AlAs (space group Pbam), (100) surface; DFT (r2SCAN); ionisation energy: 5.7 eV; vs measured: AlAs (F-43m): ionisation energy 6 eV
Mg$_3$Ni$_4$O$_8$ (space group R$\bar{3}$m, #166); r²SCAN+U; mass per unit volume: 5.03 g/cm3; energy relative to competing phases: 10 meV/atom